Simulation summary

crystal; space group; system; experiment; method; calculated energy band gap [eV]
CaPbWO6; P312; -; -; HISS; 3.62
MgZn2S3; P3m1, #156; -; -; HSE06; 3.43
ordered Cs1.5Rb0.5N3Br; P4, #75; on the lattice of Cs3RbN6I2; -; DD-RSH-CAM; 7.02
LaAl2Si2; P-3m1, #164; +2% biaxial strain in the (0001) plane; -; HISS; 0.00
RhAsTe; P213, #198; -; -; r2SCAN; 0.72
SnSb2O6; C2/c, #15; -; -; HSE06; 0.60
coesite (SiO2); C2/c, #15; -; SiO2 (amorphous, fused silica): band gap 9.0 eV (298 K); HSE06; 7.73
delta-WN; -; +5.4% shear strain between [1-100] and [11-20]; -; PBEsol; 0.00